low-density a-InGaZnO<sub>4</sub> (ρ = 4.75 g/cm³), O atom (neighbours Ga at 1.84 Å (which has 4 O), Ga at 1.88 Å (4 O), In at 2.25 Å (4 O)), no defects, quench #3, broadening = 1 eV, energy calibrated to expt. ZnO peak / r2SCAN with half a core hole (remark: not checked against measurements; a learned potential made the glass) / O K-edge XAS peak cross-section (1st of 2 peaks) 1.30 Mb / O K-edge XAS peak cross-section (peak 2 of 2) 1.26 Mb